* LaIn3(111) slab [Pm-3m]: RPBE ΔE_ads of undissociated H2 at the RPBE level -0.07 eV
* ThB4(201) slab [P4/mbm]: r2SCAN E_surf 2.02 J m-2
* ZnTeF6(11-20) slab [R-3]: r²SCAN+rVV10 CBM depth below vacuum (semi-local functional) 3.63 eV, semilocal ionization energy 7.58 eV
* LaNiGa(011) slab [P21/c], spin-unpolarized: r2SCAN vacuum work function 2.64 eV
* BaMn3O6 [C2/m]: r²SCAN+U (remark: the magnetic order is undecided) maximum local magnetic moment 3.34 Bohr magnetons, saturation magnetization 1.09 T, Fermi-level spin polarization magnitude 100 %, E(lowest non-FM order) − E(FM) 1 meV per magnetic atom
* ZrSbSe [Immm]: r²SCAN+rVV10 bulk elastic modulus 86 GPa
* stannite Cu2HgGeTe4 [I-42m]: HSE06 calculated band gap 0.35 eV
* GdI3 [C2/m]: r²SCAN+rVV10 magnetic moment per atom 0.00 μB/atom
* In2Ga3P3S3 [Cm]: HSE06 mean atomic volume 22.9 Å^3/atom
* L21 Fe2TiSi: r2SCAN mass density 6.93 g/cm3, ΔE vs. competing phases -37 meV/atom, cohesive energy of the solid 5.20 eV/atom
* InSbSe [Pnma]: r²SCAN+rVV10 formation enthalpy -0.42 eV/atom
* Mg4CdSe5 [R3m]: HSE06 calculated band gap 2.69 eV
* Pd2S3 [Pmmn]: vdW-DF-cx mean atomic volume 21.0 Å^3/atom
* V2CP MAX phase: r2SCAN bulk elastic modulus 238 GPa
* KPrSiSe4 [P21]: HSE06 (remark: 4f levels left out) calculated direct band gap 3.09 eV, calculated band-gap energy (incl. SOC) 2.95 eV
* K2B2Se7 [C2/c]: r2SCAN mass density 3.66 g/cm3, ΔE vs. competing phases -28 meV/atom, cohesive energy of the solid 3.50 eV/atom